Computed values

Task: estimate the HISS+SOC result for Ru2RhNiAl4 [#99].
Answer: calculated band gap 0.00 eV

Task: estimate the mBEEF result for Ca2Au4GaGe3 [#115] (P = 4 GPa).
Answer: calculated band gap 0.00 eV